Calculated properties

crystal & symmetry & case & theory & result \\
\hline
Fe4ZnB4Si & Cmmm & spins ferromagnetic & DFT-PBEsol & electronic density of states near the Fermi level (within about 0.2 eV) 0.497 states/eV per atom; spin polarization near the Fermi level 0.17 %; max. atomic spin moment ms 1.194 Bohr magnetons \\
ordered InGa0.5Al0.5S3 & R3, rhombohedral & - & DFT-PBEsol & Debye temperature from elastic wave velocities 334.2 K \\
Na3Bi2PS6 & P-3m1 & - & SevenNet-l3i5 (machine-learned potential) & mean atomic volume 22.6 A^3/atom \\
Bi2Al2Au & C2/c, monoclinic & -0.5% uniaxial strain along [001] & DFT-PBEsol & a 11.72 Å; lattice parameter b 6.255 Å; lattice constant c 6.396 Å; ρ 9.507 g/cm³; average nearest-neighbor distance ⟨dNN⟩ 2.693 Å; min. Al–1NN distance 2.559 Å \\
CrAuO2 & R-3m, rhombohedral & - & DFT-PBE & mean atomic volume 12.3 A^3/atom \\
MoS2 & - & sheet, +1.6% uniaxial strain in its plane, at right angles to a shortest lattice vector & DFT (r2SCAN) & ionisation energy 6.07 eV \\
VZrN2 & Imm2, orthorhombic & - & DFT-PBE & electronic density of states near the Fermi level (within about 0.2 eV) 0.538 states/eV per atom; avg. Fermi velocity vF 1.998 10⁵ m/s; spin polarization near the Fermi level -20.38 %; max. atomic spin moment ms 0.430 Bohr magnetons \\
Se3Cl2 & P21/c, monoclinic & -1.2% uniaxial strain along [100] & HSE06@PBE & computed band gap 2.35 eV \\